[r2SCAN with HSE06 band edges] Mo2InBi3O12 (C2/c), point defect In_Mo: triple acceptor level (2-/3-) above E_v = 1.26 eV, triple acceptor level (2-/3-) below E_c = 2.70 eV